According to r²SCAN, CuAgZn₃ (space group Pnma, No. 62) has a ρ × λ (worst axis) of 10.5 ×10⁻¹⁶ Ω m². At the r²SCAN level, ScCmO₄ (space group P4/mmm, No. 123) shows a ρ × λ (worst axis) of 25.2 ×10⁻¹⁶ Ω m² and a spin polarization of the current of 100 %. At the r²SCAN level, SrMg₆Ag₂ (space group P4/mmm, No. 123) shows a ρ × λ (worst axis) of 18.0 ×10⁻¹⁶ Ω m². According to r²SCAN, FeCo₂Al₈ (space group Immm, No. 71) has a ρ × λ (worst axis) of 51.2 ×10⁻¹⁶ Ω m². According to r²SCAN, MnNi₁₂Zn₃ (space group P4/mmm, No. 123) has a ρ × λ (worst axis) of 13.0 ×10⁻¹⁶ Ω m² and a spin polarization of the current of 31 %. According to r²SCAN, Pd₉CuAg₂ (space group P4/mmm, No. 123) has a ρ × λ (worst axis) of 8.20 ×10⁻¹⁶ Ω m² and a spin polarization of the current of 5 %. At the r²SCAN level, Y6RhP2S3 (space group C2/m) shows a ρ × λ (worst axis) of 53.5 ×10⁻¹⁶ Ω m². At the r²SCAN level, CaNiSn₄ (space group Cmcm, No. 63) shows a ρ × λ (worst axis) of 43.7 ×10⁻¹⁶ Ω m². At the r²SCAN level, MnNi₂AgN (space group P4/mmm, No. 123) shows a ρ × λ (worst axis) of 38.1 ×10⁻¹⁶ Ω m². At the r²SCAN level, SrLaRh₅As₂ (space group P4/mmm, No. 123) shows a ρ × λ (worst axis) of 26.1 ×10⁻¹⁶ Ω m². According to r²SCAN, Y₃Sc₄Rh₄ (space group Immm, No. 71) has a ρ × λ (worst axis) of 36.9 ×10⁻¹⁶ Ω m². At the r²SCAN level, Sc₆GeTe₂Se₃ (space group C2/m, No. 12) shows a ρ × λ (worst axis) of 25.0 ×10⁻¹⁶ Ω m². At the r²SCAN level, Sc₄CoIr₂Zn (space group R3̄m, No. 166) shows a ρ × λ (worst axis) of 56.3 ×10⁻¹⁶ Ω m². According to r2SCAN+rVV10, Ag₄Te₃Se₂ (space group C2/m, No. 12) has a ρ × λ (worst axis) of 137 ×10⁻¹⁶ Ω m². According to r²SCAN, Y₄MgGa₃ (space group P4/mmm, No. 123) has a ρ × λ (worst axis) of 21.5 ×10⁻¹⁶ Ω m². According to r²SCAN, Ir3Te4Se2 (space group C2/m) has a ρ × λ (worst axis) of 58.0 ×10⁻¹⁶ Ω m². At the r²SCAN level, Y₂Ni₃AuGa₄ (space group P4̄m2, No. 115) shows a ρ × λ (worst axis) of 28.7 ×10⁻¹⁶ Ω m² and a spin polarization of the current of 20 %. According to r²SCAN, Ba₃Cu₆Ga₅ (space group Immm, No. 71) has a ρ × λ (worst axis) of 34.9 ×10⁻¹⁶ Ω m². According to r²SCAN, ZrNiRh₂ (space group P4/mmm, No. 123) has a ρ × λ (worst axis) of 11.5 ×10⁻¹⁶ Ω m² and a spin polarization of the current of -19 %. At the r²SCAN level, Ni3Cu (space group I4/mmm) shows a ρ × λ (worst axis) of 8.97 ×10⁻¹⁶ Ω m² and a spin polarization of the current of 46 %. At the r²SCAN level, TbPdZn (space group P6̄2m, No. 189) shows a ρ × λ (worst axis) of 20.1 ×10⁻¹⁶ Ω m². At the r²SCAN level, SrRh₆GeSb₃ (space group P6̄m2, No. 187) shows a ρ × λ (worst axis) of 24.1 ×10⁻¹⁶ Ω m². According to r2SCAN+rVV10, RaEuAgS₃ (space group C2/m, No. 12) has a ρ × λ (worst axis) of 128 ×10⁻¹⁶ Ω m² and a spin polarization of the current of 97 %. At the r²SCAN level, Y₂Zn₇Al (space group P4̄m2, No. 115) shows a ρ × λ (worst axis) of 14.4 ×10⁻¹⁶ Ω m². At the r²SCAN level, Y3AgAu2 (space group P4/mmm) shows a ρ × λ (worst axis) of 14.2 ×10⁻¹⁶ Ω m². According to r²SCAN, Zr₂GaBi₃ (space group P4̄m2, No. 115) has a ρ × λ (worst axis) of 67.7 ×10⁻¹⁶ Ω m². According to r2SCAN+rVV10, Ag₂MnAlSe₄ (space group I4̄, No. 82) has a ρ × λ (worst axis) of 51.5 ×10⁻¹⁶ Ω m² and a spin polarization of the current of 100 %. According to r²SCAN, Sr₂Pt₃Zn₄Ga (space group P4̄m2, No. 115) has a ρ × λ (worst axis) of 22.7 ×10⁻¹⁶ Ω m². At the r²SCAN level, NiRuP₄ (space group P2/m, No. 10) shows a ρ × λ (worst axis) of 36.5 ×10⁻¹⁶ Ω m² and a spin polarization of the current of 21 %. At the r²SCAN level, MoPd5Au2 (space group I4/mmm) shows a ρ × λ (worst axis) of 23.9 ×10⁻¹⁶ Ω m². According to r²SCAN, Nb₆Mo₅Cu (space group Immm, No. 71) has a ρ × λ (worst axis) of 13.0 ×10⁻¹⁶ Ω m². According to r²SCAN, Al2B24C (space group Pnn2) has a ρ × λ (worst axis) of 52.4 ×10⁻¹⁶ Ω m².